In experiments on NiAl (CsCl type, Pm-3m), the formation enthalpy is -28.3 kcal/mol (298 K). Calculations on NiAl (nickel monoaluminide) (P2_13, No. 198) with r2SCAN yield a formation enthalpy of -0.64 eV atom⁻¹.

Calculations on Sr2MnV2O9H (P2_1, No. 4) with r2SCAN+U yield a formation enthalpy of -2.63 eV atom⁻¹.

With r2SCAN, we obtain for Fe2Yb2LiN3 (C2/c, No. 15) a formation enthalpy of -0.86 eV atom⁻¹.

With r2SCAN+rVV10, we obtain for La3CSb (P6_3/mmc, No. 194) a formation enthalpy of -0.78 eV atom⁻¹.

With r2SCAN, we obtain for ZnPtPdLa (R3m, No. 160) a formation enthalpy of -0.91 eV atom⁻¹.

With r2SCAN+rVV10, we obtain for Sr14Sn3P12 (R3) a formation enthalpy of -1.18 eV atom⁻¹.

Calculations on MnH3C7O3 (P-1, No. 2) with r2SCAN+rVV10 yield a formation enthalpy of -0.35 eV atom⁻¹.

With r2SCAN, we obtain for ZrNb2Mo2 (Cmcm) a formation enthalpy of -0.02 eV atom⁻¹.

With r2SCAN, we obtain for MnV4Ti (C2/m, No. 12) a formation enthalpy of -0.03 eV atom⁻¹.

Calculations on TiZrTe3 (Cmc2_1, No. 36) with r2SCAN+rVV10 yield a formation enthalpy of -0.90 eV atom⁻¹.

With r2SCAN, we obtain for Zn2CuSr2 (C2/m, No. 12) a formation enthalpy of -0.16 eV atom⁻¹.

With r2SCAN, we obtain for Nb2GaC (niobium gallium carbide) (R-3m, No. 166) a formation enthalpy of -0.52 eV atom⁻¹.

Calculations on AgYCaGe (F-43m, No. 216) with r2SCAN yield a formation enthalpy of -0.57 eV atom⁻¹.

With r2SCAN, we obtain for Ga5CoDy (P4/mmm, No. 123) a formation enthalpy of -0.46 eV atom⁻¹.

With r2SCAN+rVV10, we obtain for Sc2SeBr2 (R-3m, No. 166) a formation enthalpy of -1.83 eV atom⁻¹.

With r2SCAN, we obtain for PtNiHfSc (F-43m, No. 216) a formation enthalpy of -0.80 eV atom⁻¹.